Computed values

At the r2SCAN+rVV10 level, orthorhombic Sr2ScGaSe5 in Cmc21, orthorhombic shows an average on-site harmonic force constant for strontium of 70 N/m, an average on-site harmonic force constant for scandium of 114 N/m, an average on-site harmonic force constant for gallium of 153 N/m and an average on-site harmonic force constant for selenium of 101 N/m.
According to DFT-r2SCAN, NaYMgWO6 in P21 (at 300 K) has a phonon thermal conductivity (κ$_{ph}$) of 4.5 W/m-K, an isotopically pure lattice thermal conductivity of 4.6 W/m-K, a κ$_{lat}$ (grain size 100 nm) of 3.0 W/m-K, a lattice thermal diffusivity of 1.6 mm²/s, a volumetric specific heat at constant volume of 2.78 MJ/(m³ K) and an anharmonic phonon linewidth as a percentage of phonon frequency (weighted by heat capacity) of 2.3.
At the r2SCAN+U level, Fe$_{12}$O$_{13}$ in No. 1 (at T = 300 K) shows a phonon thermal conductivity (κ$_{ph}$) of 4.4 W/m-K, an isotopically pure lattice thermal conductivity of 4.4 W/m-K, a κ$_{lat}$ (grain size 100 nm) of 3.4 W/m-K, a lattice thermal diffusivity of 1.3 mm²/s, a volumetric specific heat at constant volume of 3.30 MJ/(m³ K) and an anharmonic phonon linewidth as a percentage of phonon frequency (weighted by heat capacity) of 3.5.
According to DFT-r2SCAN, C16 Zr2Ni in I4/mcm has an rms atomic displacement of zirconium per Cartesian direction at 0 K of 0.040 Å and an rms atomic displacement of nickel per Cartesian direction at 0 K of 0.045 Å.
At the DFT-r2SCAN level, Na$_2$PtO$_2$ in No. 71 shows an average on-site harmonic force constant for sodium of 64 N/m, an average on-site harmonic force constant for platinum of 376 N/m and an average on-site harmonic force constant for oxygen of 205 N/m.
At the r2SCAN+rVV10 and r2SCAN level, SrMg5Sb4 in P-3m1 shows a frequency of the strongest Raman-active phonon of 123 cm⁻¹, a percentage share of the strongest Raman line in the spectrum's area of 46, a Raman efficiency (strongest line) of 2000 ×10⁻⁹ per cm per sr, a Raman efficiency (total) of 4300 ×10⁻⁹ per cm per sr and a directionally averaged high-frequency permittivity of 9.72.
At the r2SCAN+U level, SrNi$_2$Fe(PO$_4$)$_3$ in No. 74 (at T = 600 K) shows a median MFP of heat-carrying phonons of 19 nm, a median speed of heat-carrying phonons of 3.4 km s⁻¹ and a median lifetime of the phonons responsible for heat conduction of 4.6 ps.
According to DFT-r2SCAN, ScAg$_2$ in No. 139 has a rate of change of the top mode's frequency with pressure of 4.1 cm-1/GPa, a Gruneisen parameter of the highest phonon mode of 1.87, a minimum mode Grüneisen parameter for frequencies at or above 50 cm-1 of 1.74 and a bulk modulus of elasticity of 98 GPa.